Calculated properties

formula; case; theory; remark; net areal density of Mo atoms added per cycle at 200 °C [atoms/nm²]; net areal density of Mo atoms added per cycle at 300 °C [atoms/nm²]; net areal density of Mo atoms added per cycle at 400 °C [atoms/nm²]
thermal (plasma-free) ALD of Mo on Mo(110), MoO2Br2 + H2O chemistry; doses: 10 Pa for 2 s then 100 Pa for 10 s, with 5 s purges; a mean-field microkinetic model on rev-vdW-DF2 (worse than guessing on published processes); "this model missed its lab check; saturation is unsure, as dense layers rebuild the surface; no growth of Mo, with solid MoO2 favoured; that may be false, as this functional puts deposition too far uphill"; 0.00; 0.00; 0.00